{"compound": "CaMg4Pd2", "space_group": "P42/mnm, no. 136", "system": "point defect Al_{Mg}, substitution level 1/16", "method": "HSE", "N(E) within ~0.4 eV of E_F [states/eV per atom]": 0.354}
{"compound": "LaNi2SbN", "space_group": "Cmcm, no. 63", "system": "(100) face, 7.5-Å-thick slab", "method": "HSE", "work function [eV]": 4.14}
{"compound": "PtAg4", "space_group": "R-3m, no. 166", "system": "point defect Zn_{Ag} (next to 12 Ag), substitution level 1/28", "method": "DFT-LDA", "N(E) within ~0.4 eV of E_F [states/eV per atom]": 0.342}
{"compound": "Y8GaSb3Te4", "space_group": "R-3m, no. 166", "system": "neutral point defect B_{i}, 32-atom simulation cell", "method": "GGA-PBEsol", "N(E) within ~0.4 eV of E_F [states/eV per atom]": 0.344}